Simulation summary

germanium nitride (space group P31c, no. 159), +1% (0001) biaxial strain
functional: LDA
lattice constant a: 8.246 Å
lattice constant c: 5.865 Å
density: 5.268 g/cm³
mean distance to the nearest neighbour: 1.826 Å
shortest distance from N to its first shell of neighbours: 1.819 Å
longest distance from N to its first shell of neighbours: 1.844 Å
lab value: unstrained Ge3N4 (α, P31c): a = 8.196, c = 5.93 Å, density 5.25 g/cm³

alpha-cesium lead triiodide
functional: PBEsol
lattice constant a: 6.260 Å
density: 4.878 g/cm³
mean distance to the nearest neighbour: 3.390 Å
lab value: a = 6.289 Å (cubic perovskite)